DFT results

- BiIrTi [F$\bar{4}$3m]: AM05 hole effective mass (harmonic mean over directions) 0.340 m_0
- AlIn$_{2}$N$_{2}$Sb [P3m1]: MACE-MPA-0 (machine-learned potential) volume 20.9 A^3/atom
- FeCeGe$_{3}$ [I4mm], ε_[001] = +1%, uniaxial: rev-vdW-DF2 (remark: doubtful: the average over energy may be far from the value at the Fermi level itself, and can even change the other way) electronic DOS in a window of about ±0.2 eV centered on the Fermi energy 1.625 states/eV per atom
- ThTeF$_{2}$ [Pmmn], ε_[001] = -2.4%, uniaxial: HSE06 (remark: without LO-TO splitting) highest Γ-point phonon frequency 385 cm⁻¹